Computed values

compound, symmetry, system, theory, remark, electron band mass [m₀]
WMoTe4, Pmma, -, DFT-LDA, doubtful, 0.43
ScGeBiTe4, "R3m, #160", -, rev-vdW-DF2, -, 0.50
CdI2-type SnSe2, -, "sheet, 2 layers", rev-vdW-DF2, -, 0.31
Li4SrCaNb4O14, Amm2, -, r²SCAN+rVV10, -, 0.56
InAlO3, "R3c, #161", -, DFT-LDA, -, 0.31
ordered YSc1.5In1.5N4, "Cmm2, #35", -, GGA-PBE, -, 0.25
Al4AsP3, P-43m, -, GGA-PBE, -, 0.31
MgMoO4, "Cmcm, #63", -, GGA-PBEsol, doubtful, 3.11
Sr2CaGa3Ge3H3, "R3, #146", -, GGA-PBEsol, -, 0.26
AlSiGeTaO8, "I-4m2, #119", -, GGA-PBE, -, 0.97
In3Al2GaSe6, -, sheet, PBE+rVV10L, -, 0.19
MgGeO3, "C2/m, #12", -, GGA-PBEsol, -, 0.34
KNaBiNbO6, "F-43m, #216", -, GGA-PBEsol, -, 0.27
ordered In0.5Ga0.5Se, "Cm, #8", "sheet, 2 layers", PBE+D3(BJ), -, 0.15
ZnCdSn2As2P2, P1, -, mBJ, -, 0.08
Zr3GeO8, "P2/m, #10", -, GGA-PBEsol, -, 0.57